First-principles data

Formula  Space group  Case  Functional  Remark  Ru-Al bond length (most elongated bond of this type) under a tensile strain of 15% [angstrom]  Ru-Al bond length (most elongated bond of this type) under a tensile strain of 17.5% [angstrom]  Ru-Al bond length (most elongated bond of this type) under a tensile strain of 20% [angstrom]  Ru-Al bond length (most elongated bond of this type) under a tensile strain of 22.5% [angstrom]  Ru-Al bond length (most elongated bond of this type) under a tensile strain of 25% [angstrom]  Ru-Al bond length (most elongated bond of this type) under a tensile strain of 27.5% [angstrom]
RuAl  Pm-3m  in tension along [111], other stresses relaxed  r2SCAN meta-GGA  run without spin, though a magnetic state lies lower at the highest stress; past the first instability in r2SCAN  2.969  3.033  3.098  3.162  3.227  3.292